Computed values

- MgCsSb (P4/nmm): PBE D_calc 4.11 g/cm3, cohesive energy per atom 2.23 eV atom⁻¹